Calculated properties

zinc selenide (ZnSe), Li–vacancy defect pair (Li_Zn–V_Zn), charge -1, atom: Se with 1 Se at 2.43 Å and 2 Zn at 2.49 Å, 1.9 Å from the defect
functional: r²SCAN ΔSCF
remark: such values missed their lab check, which had only other elements
initial-state contribution to the Se 3d core-level shift relative to the perfect crystal: 0.42 eV